Simulation summary

| Crystal | Symmetry | Method | Remark | Result |
|---|---|---|---|---|
| monoclinic AuCu7GdLa23O48 | Cm, no. 8 | r2SCAN+U | the magnetic order is undecided | largest atomic moment 6.89 μB; magnetisation 0.07 T; lead of parallel spins over the best other order 0.0 meV per magnetic atom |
| hexagonal Ca5O13P3 | P63/m, no. 176 | r²SCAN | - | largest atomic moment 0.86 μB; magnetisation 0.00 T; lead of parallel spins over the best other order -8 meV per magnetic atom |
| monoclinic AgAuPt4 | Cm, no. 8 | r²SCAN | the magnetic order is undecided | largest atomic moment 0.19 μB; magnetisation 0.06 T; size of the spin polarisation at Fermi level 10 %; lead of parallel spins over the best other order 0.0 meV per magnetic atom |
| triclinic S32V17 | P1, no. 1 | r²SCAN | - | largest atomic moment 1.72 μB; magnetisation 0.27 T; lead of parallel spins over the best other order 7 meV per magnetic atom |
| FeIr4 | I4/m | r²SCAN | - | largest atomic moment 3.19 μB; magnetisation 0.00 T; size of the spin polarisation at Fermi level 0.00 %; lead of parallel spins over the best other order -24 meV per magnetic atom |
| tetragonal B4Co4Lu | P42/nmc, no. 137 | r²SCAN | - | largest atomic moment 0.61 μB; magnetisation 0.00 T; size of the spin polarisation at Fermi level 0.00 %; lead of parallel spins over the best other order -5 meV per magnetic atom |
| ZnMo2O4 | C2/c | r2SCAN+U | - | largest atomic moment 1.65 μB; magnetisation 0.00 T; lead of parallel spins over the best other order -182.3 meV per magnetic atom |
| cubic BeCo2Si | Fm-3m, no. 225 | r²SCAN | - | largest atomic moment 0.40 μB; magnetisation 0.00 T; size of the spin polarisation at Fermi level 0.00 %; lead of parallel spins over the best other order -11 meV per magnetic atom |
| cubic CoH4Ni3 | Pm-3m, no. 221 | r²SCAN | - | largest atomic moment 1.56 μB; magnetisation 0.00 T; size of the spin polarisation at Fermi level 0.00 %; lead of parallel spins over the best other order -33 meV per magnetic atom |
| orthorhombic Al7O48Ta16Ti | Fmm2, no. 42 | r²SCAN | the magnetic order is undecided | largest atomic moment 0.15 μB; magnetisation 0.01 T |
| orthorhombic O4PdSb | Cmmm, no. 65 | r²SCAN | - | largest atomic moment 0.49 μB; magnetisation 0.00 T; size of the spin polarisation at Fermi level 0.00 %; lead of parallel spins over the best other order -18 meV per magnetic atom |
| rhombohedral Co3FeSi4 | R3, no. 146 | r²SCAN | - | largest atomic moment 0.97 μB; magnetisation 0.00 T; size of the spin polarisation at Fermi level 0.00 %; lead of parallel spins over the best other order -9 meV per magnetic atom |
| monoclinic CdGe2NiO6 | C2/c, no. 15 | r²SCAN | - | largest atomic moment 1.67 μB; magnetisation 0.00 T; lead of parallel spins over the best other order -4 meV per magnetic atom |
| rhombohedral C9Hf7Sc3 | R-3m, no. 166 | r²SCAN | the magnetic order is undecided | largest atomic moment 0.01 μB; magnetisation 0.02 T; size of the spin polarisation at Fermi level 48 % |
| monoclinic Ca2GaGe4NiY4 | P21/m, no. 11 | r²SCAN | - | largest atomic moment 0.09 μB; magnetisation 0.04 T; size of the spin polarisation at Fermi level 50 % |
| orthorhombic Al7CrO48Ta16 | Cmmm, no. 65 | r²SCAN | - | largest atomic moment 2.44 μB; magnetisation 0.00 T; lead of parallel spins over the best other order -48 meV per magnetic atom |